{"formula": "Lu2Rh6B", "sg": "Fm-3m", "xc": "r²SCAN", "net moment [μB per atom]": 0.00}